Calculated properties

At the r²SCAN+rVV10 level, Fm-3m Pt(111) on Cm ScAl3N4(010) [wurtzite (11-20)] (remark: this method failed a lab check: work of separation) shows a work of separation of 2.78 J/m².
At the r²SCAN+rVV10 level, P21/c MoO2(010) on F-43m AlP(110) (remark: this method failed a lab check: work of separation) shows a work of separation of 1.45 J/m².
At the r²SCAN+rVV10 level, orthorhombic Sr3P4(010) on a trigonal BaMg2P2(0001) substrate shows a work of separation of 0.694 J/m², a shortest distance across of 2.59 Å and an interface dipole of -0.415 eV.
According to r²SCAN+rVV10, I4/mcm Mo2B(001) on I4/mcm Ta2B(001) has a work of separation of 6.87 J/m², a shortest distance across of 1.93 Å and a contact potential of -0.831 eV.
According to r²SCAN+rVV10, cubic gold(111) on a hexagonal Pt2B(0001) substrate, fit 2 has a work of separation of 3.10 J/m², a shortest distance across of 2.65 Å and a contact potential of -0.182 eV.
At the r²SCAN+rVV10 level, tetragonal copper aluminum diselenide (103) on a trigonal SrMg2As2(10-11) substrate shows a work of separation of 0.600 J/m², a shortest distance across of 2.33 Å and an interface dipole of 0.694 eV.
At the r²SCAN+rVV10 level, hexagonal molybdenum ditelluride (0001) on an orthorhombic molybdenum trioxide (100) substrate shows a work of separation of 0.250 J/m², a shortest distance across of 3.23 Å and an interface dipole of -1.63 eV.
At the r²SCAN+rVV10 level, tetragonal yttrium phosphate (110) on a monoclinic titanium trisulfide (001) substrate shows a work of separation of 0.299 J/m², a shortest distance across of 2.84 Å and an interface dipole of 0.529 eV.
At the r²SCAN+rVV10 level, Im-3m K(110) on P4mm PbTiO3(100) (remark: this method failed a lab check: work of separation) shows a work of separation of 0.956 J/m².
According to r²SCAN+rVV10, tetragonal copper dialuminide (101) on an orthorhombic tantalum iridium telluride (001) substrate has a work of separation of 0.714 J/m², a shortest distance across of 2.69 Å and a contact potential of 0.0535 eV.
According to r²SCAN+rVV10, cubic lithium(110) on an orthorhombic platinum digermanide (110) substrate has a work of separation of 2.03 J/m², a shortest distance across of 2.60 Å and a contact potential of -1.14 eV.
According to r²SCAN+rVV10, cubic calcium fluoride (111) on an orthorhombic BaCu4S3(010) substrate has a work of separation of 0.352 J/m², a shortest distance across of 2.80 Å and an interface dipole of -0.123 eV.